Q: What does r²SCAN give for B3ErMo (space group P21/m)?
A: The 5d-projected electron count per Er site in the occupied bands is 2.1, the occupied Er 5d band center relative to the Fermi level is -3.10 eV, the 4d-projected electron count per Mo site in the occupied bands is 5.1, the occupied Mo 4d band center relative to the Fermi level is -3.36 eV, the 2p-projected electron count per B site in the occupied bands is 2.4 and the occupied B 2p band center relative to the Fermi level is -4.74 eV.

Q: What does r²SCAN give for SrAg2F8 (space group I422)?
A: The stiffness matrix element C11 is 37.4 GPa, the stiffness matrix element C12 is 29.1 GPa, the stiffness matrix element C13 is 24.9 GPa, the stiffness matrix element C33 is 63.3 GPa, the stiffness matrix element C44 is 13.0 GPa and the stiffness matrix element C66 is 18.7 GPa.

Task: estimate the r²SCAN+U result for MnO5Sr2Y (space group Cmc21).
Answer: V/N 14.4 Å³ per atom

Q: What does r²SCAN give for Al3IrPt2 (space group P4/mmm)?
A: The dNN(Ir–Al) is 2.60 angstrom and the dNN(Pt–Al) is 2.67 angstrom.

Task: estimate the r²SCAN result for O5Pb2W (space group C2/m).
Answer: stiffness matrix element C46 2.0 GPa

Task: estimate the r²SCAN shifted to the HSE06 gap result for Ba3O7Ti2 (space group Fmm2).
Answer: long-wavelength refractive index 2.14, ion-clamped dielectric constant 4.58, refractive index at a wavelength of 589 nm 2.21, long-wavelength birefringence 0.067, 589 nm birefringence 0.079 and Abbe's number 24

Q: What does r²SCAN+U give for AsCrO4 (space group Imma)?
A: The slope of Eg versus pressure is 24.3 meV/GPa, the theoretical dE_g/d ln V is -2.49 eV, the d(log moment)/d(log volume) is 0.13 and the B is 102 GPa.

Task: estimate the r²SCAN + spin-orbit coupling result for ZnC8O4F4·4H2O (space group P-1).
Answer: spin splitting ΔEVB 0.00 meV, spin-splitting parameter α of the valence band 0.00 eV Å, conduction band spin-splitting energy 0.00 meV and k-linear conduction-band spin-splitting coefficient 0.00 eV Å

Q: What does r²SCAN give for Sr2InGa4Al3 (space group P-4m2)?
A: The V/N is 22.2 Å³ per atom.

Q: What does r²SCAN+U give for NaTl2CeI6 (space group R3)?
A: The formation energy relative to the convex hull is 31 meV atom⁻¹ and the density ρ is 4.88 g/cm^3.

Q: What does r²SCAN give for Ag2Cr3S8Ta (space group P2/m)?
A: The electron density-of-states effective mass is 1.7 m0, the effective density of states in the conduction band at 300 K is 5.6e+19 cm^-3, the ΔE to next CB (same spin) is 0.17 eV, the valence-band hole effective mass is 0.72 m0, the hole density-of-states effective mass is 1.0 m0 and the effective valence band density of states (300 K) is 2.7e+19 cm^-3.

Q: What does r²SCAN give for AsB2P (space group P-4m2)?
A: The VBM-referenced center of mass of the occupied P 3p partial DOS is -5.27 eV.